{"formula": "RuBiO5", "sg": "P-1", "xc": "r2SCAN+rVV10", "ρ [g/cm^3]": 7.38, "formation energy with respect to competing phases [meV per atom]": 102, "cohesive energy [eV per atom]": 4.33}
{"formula": "K4HgP2", "sg": "R-3m", "case": "(0001) surface", "xc": "r2SCAN+rVV10", "valence band maximum below the vacuum level [eV]": 2.44}